Ti₂Ge (P6₃/mmc) was studied in r2SCAN+SOC, where its calculated E_gap equals 0.0 eV.
CaScCuTe₃ (P2₁/m) was studied in HSE06, where its calculated E_gap equals 0.9 eV.
As₄S₃O (P1) ((001) plane strained biaxially by -1.5%) was studied in r2SCAN+D3(BJ), where its calculated E_gap equals 0.7 eV.
Within LAK, Y₄Te₃S₄ (C2/m) (sheared by +1.2% between the [100] and [010] axes) is found to have a calculated E_gap of 1.9 eV.
ZrSnTe4 (I-4) (on the lattice of TiSnTe4) was studied in r2SCAN, where its calculated E_gap equals 0.4 eV.
cubic spinel CdIn₂O₄ (+2.4% biaxial strain parallel to (111), zero out-of-plane strain) was studied in SOGGA11, where its calculated E_gap equals 1.5 eV.
Within HISS, Fe₆SnSi (P4/mmm) is found to have a calculated E_gap of 0.0 eV.
GaAl3PAs3 (Pmm2) was studied in MS2, where its calculated E_gap equals 1.7 eV.
Within B3LYP, SrPbTe₂ (R3̄m) (constrained to the SrCaTe₂ lattice) is found to have a calculated E_gap of 2.6 eV.
ZrPt2S2Se4 (C2/m) was studied in HSE06+D3(BJ), where its calculated E_gap equals 0.9 eV.
SbAsP₆ (R3) was studied in HSEsol, where its calculated E_gap equals 1.3 eV.
Within r2SCAN, Ca₂SnTe₃ (Immm) (+1% [010] uniaxial strain) is found to have a calculated E_gap of 1.3 eV.
Ti₃NbN₄ (I4/mmm) was studied in HISS, where its calculated E_gap equals 0.0 eV.
Within HISS, Nb₄TiN₅ (Amm2) is found to have a calculated E_gap of 0.0 eV.
Within rVV10, H₂HgNCl (Pmma) (-0.5% [010] uniaxial strain) is found to have a calculated E_gap of 2.3 eV.
Experiment gives NbN (δ, cubic, Fm-3m) at ambient pressure a band gap of 0 eV (a metal, no gap). Within PBEsol+DMFT, WC-type NbN (5 GPa) is found to have a calculated E_gap of 0.0 eV.